First-principles data

| Compound | Symmetry | System | Functional | Remark | Result |
|---|---|---|---|---|---|
| trigonal Be15Al4O21 | P31m, no. 157 | (10-10) slab | r2SCAN meta-GGA | - | surface energy γ 1.54 J/m^2 |
| orthorhombic CrAu7Bi | Pmmn, no. 59 | - | r2SCAN meta-GGA | - | formation energy per atom -0.03 eV atom⁻¹ |
| orthorhombic Sr2SnC3 | Pbam, no. 55 | - | r2SCAN+rVV10 | the magnetic order is undecided | magnetic moment 0.03 μB per atom |
| monoclinic bismuth cobaltite | Cc, no. 9 | - | r2SCAN+U | - | mass per unit volume 8.57 g/cm3; E_compound − E_competing phases 91 meV per atom |
| ZrTiVMn3 | P-3m1 | - | r2SCAN meta-GGA | - | magnetic moment 0.56 μB per atom |
| Ba2Sb2Te5 | P21/c | (001) surface | r2SCAN meta-GGA | - | VBM depth below vacuum 4.39 eV |
| Ag2Zn2O5 | P2/c | - | r2SCAN meta-GGA | - | mass per unit volume 6.49 g/cm3; E_compound − E_competing phases 92 meV per atom; cohesive energy Ec 3.25 eV atom⁻¹ |
| triclinic NiSc3O6 | P-1, no. 2 | - | HSE06 hybrid DFT | - | V/N 11.1 Å³/atom |